W(110) with a terrace F coverage of 8.0 nm⁻², etch step *WOF + *F → WOF2(g) (the W is an adatom, and takes F from the terrace), cell area 1.13 nm² by r2SCAN+rVV10 (remark: not checked against measurements; a structure isn't fully relaxed; its electronic state is in doubt; other bonds change too; the open-shell product is less sure; the product is barely a minimum) => energy to desorb the gaseous product 4.01 eV